Computed values

orthorhombic BaTiO3 (100)/trigonal SnSe2 (0001) interface
functional: r2SCAN+rVV10
closest atomic contact across the interface: 3.35 Å

cubic V (110)/cubic Dy2O3 (110) interface
functional: r2SCAN+rVV10
closest atomic contact across the interface: 1.88 Å
interfacial dipole: 3.35 eV

hexagonal Pd2Ge (10-10)/trigonal SrMg2N2 (10-11) interface
functional: r2SCAN+rVV10
closest atomic contact across the interface: 1.93 Å
interfacial dipole: 2.40 eV

Cmcm TiSi2(001) on R3m MoS2(0001)
functional: r2SCAN+rVV10
closest atomic contact across the interface: 2.55 Å
interfacial dipole: -0.19 eV

P63/mmc Ti3Al(20-21) on P-4m2 AlInAs2(100) [zincblende (110)]
functional: r2SCAN+rVV10
closest atomic contact across the interface: 2.50 Å
interfacial dipole: -0.20 eV

orthorhombic CuTe (001)/tetragonal PbTiO3 (100) interface
functional: r2SCAN+rVV10
closest atomic contact across the interface: 3.22 Å
interfacial dipole: -0.54 eV

tetragonal Nb3Si2 (100)/orthorhombic InI (010) interface
functional: r2SCAN+rVV10
closest atomic contact across the interface: 2.70 Å
interfacial dipole: 0.14 eV

cubic Co2MnSn (111)/hexagonal CdSe (10-10) interface
functional: r2SCAN+rVV10
closest atomic contact across the interface: 2.29 Å
interfacial dipole: -0.97 eV